Simulation summary

[LDA] CdPb3S4 (Pm-3m) (remark: doubtful: the cell and its end members may not have kept one structure): mixing energy relative to PbS and CdS in the Fm-3m structure = 54.96 meV per atom